zero-bias junction of w-Al0.67Sc0.33N(0001) with Ti-terminated TiN(111) on both sides, 8 cation planes thick, ordered alloy with zigzag chains of the rarer cation, rock-salt TiN strained to fit the film, single domain, with In in place of all the outermost cations at its top interface, polarized away from the top interface, planes counted from the interface that the polarization points away from; r2SCAN+rVV10 (remark: not checked against measurements; the electrode is strained by up to 5.6%; an interface reacted); out-of-plane polar cation-anion offset in cation plane 7: 0.49 Å; out-of-plane polar cation-anion offset in cation plane 8: 0.52 Å
a shorted capacitor of wurtzite Al0.67Sc0.33N (0001) on Mo(110) and under Al(111), 8 cation planes thick, ordered alloy with zigzag chains of the rarer cation, bcc Mo and fcc Al strained to fit the film, abrupt single-domain model, polarized away from the top interface, planes counted from the interface that the polarization points away from; r2SCAN+rVV10 (remark: not checked against measurements; an electrode reconstructed); out-of-plane polar cation-anion offset in cation plane 7: 0.52 Å; out-of-plane polar cation-anion offset in cation plane 8: 0.55 Å
(0001)-oriented wurtzite Al0.67Sc0.33N between shorted (111)-oriented aluminum electrodes, 8 cation planes thick, ordered alloy with zigzag chains of the rarer cation, fcc Al strained to fit the film, abrupt single-domain model, polarized from bottom to top, with one N vacancy in the layer of cation plane 4 from the bottom, one per 55 Å², neutral cell, planes counted from the interface that the polarization points away from; r2SCAN+rVV10 (remark: not checked against measurements; an electrode reconstructed); out-of-plane polar cation-anion offset in cation plane 7: 0.53 Å; out-of-plane polar cation-anion offset in cation plane 8: 0.58 Å
wurtzite-phase Zn0.67Mg0.33O (0001) layer between two grounded N-terminated MoN (0001) contacts, 8 cation planes thick, ordered alloy with zigzag chains of the rarer cation, NiAs-type MoN strained to fit the film, abrupt single-domain model, planes numbered from the interface P points away from; r2SCAN+rVV10 (remark: not checked against measurements; an electrode reconstructed); out-of-plane polar cation-anion offset in cation plane 7: 0.60 Å; out-of-plane polar cation-anion offset in cation plane 8: 0.66 Å
zero-bias junction of w-Al0.86Sc0.14N(0001) with Ta-terminated TaN(111) on both sides, 8 cation layers thick, ordered alloy with zigzag minority-cation chains, rocksalt TaN strained to match the film, abrupt interfaces, single domain, layers numbered from the interface the polarization points away from; r2SCAN+rVV10 (remark: not checked against measurements; an electrode reconstructed); out-of-plane polar cation-anion offset in cation plane 7: 0.58 Å; out-of-plane polar cation-anion offset in cation plane 8: 0.58 Å
short-circuited Ru(0001)/ZrO2(111)/Ru(0001) capacitor with a polar Pca2_1 film, 10 cation planes thick, hcp Ru strained to fit the film, abrupt single-domain model, polarization counted from cubic fluorite, planes counted from the interface that the polarization points away from; r2SCAN+rVV10 (remark: not checked against measurements); out-of-plane polar cation-anion offset in cation plane 7: 0.18 Å; out-of-plane polar cation-anion offset in cation plane 8: 0.18 Å; out-of-plane polar cation-anion offset in cation plane 9: 0.18 Å; out-of-plane polar cation-anion offset in cation plane 10: 0.23 Å
(0001)-oriented wurtzite Al0.67Sc0.33N between shorted (110)-oriented tungsten electrodes, 8 cation planes thick, ordered alloy with zigzag chains of the rarer cation, bcc W strained to fit the film, abrupt single-domain model, with 1/3 N added for each outermost cation at its top interface, polarized toward the top interface, planes counted from the interface that the polarization points away from; r2SCAN+rVV10 (remark: not checked against measurements); out-of-plane polar cation-anion offset in cation plane 7: 0.51 Å; out-of-plane polar cation-anion offset in cation plane 8: 0.56 Å
zero-bias junction of w-Zn0.67Mg0.33O(0001) with Rh-terminated RhAl(001) on both sides, 8 cation planes thick, ordered alloy with zigzag chains of the rarer cation, CsCl-type RhAl strained to fit the film, abrupt single-domain model, planes numbered from the interface P points away from; r2SCAN+rVV10 (remark: not checked against measurements; the electrode is strained by up to 5.8%); out-of-plane polar cation-anion offset in cation plane 7: 0.61 Å; out-of-plane polar cation-anion offset in cation plane 8: 0.68 Å